Computed values

Crystal & Space group & Case & Method & Result \\
\hline
titanium(I) fluoride (TiF) & R$\bar{3}$m, no. 166 & atomically thin sheet, 1L & LDA & electronic density of states near the Fermi level (within about 0.2 eV) 0.339 states/eV per atom \\
YPtPdIn & P6$_{3}$mc, no. 186 & neutral native Pd interstitial, 32 atoms per supercell & r²SCAN & maximum host-atom displacement Δr$_{max}$ 0.408 Å \\
SrBi$_{2}$O$_{6}$ & P$\bar{3}$1m, no. 162 & S substituting for O, 1/18 substitution & SevenNet-l3i5 (machine-learned potential) & energy of substitution 1.8 eV \\
GeAs2 & Pbam & - & PET-OMat-S+D3(BJ) (machine-learned potential) & average volume per atom 23 A^3/atom \\
YScIn$_{2}$N$_{4}$ & P4mm, no. 99 & - & HSE12s & calculated energy gap 1.7 eV \\
Sc$_{3}$PdGa$_{5}$ & P$\bar{6}$2m, no. 189 & Pb substituting for Ga (12-fold site), 6.67% Pb-doped & r²SCAN & electronic density of states near the Fermi level (within about 0.4 eV) 0.308 states/eV per atom \\
ZrMoSeTe$_{3}$ & P3m1, no. 156 & - & HSE03 & electronic density of states near the Fermi level (within about 0.4 eV) 0.246 states/eV per atom \\
Cu$_{2}$Cr$_{3}$AsS$_{8}$ & R$\bar{3}$m, no. 166 & neutral antisite Cr on the Cu sublattice, 28 atoms per supercell & r²SCAN & average displacement of first-nearest-neighbor atoms away from the defect site 0.007 Å; maximum host-atom displacement Δr$_{max}$ 0.140 Å \\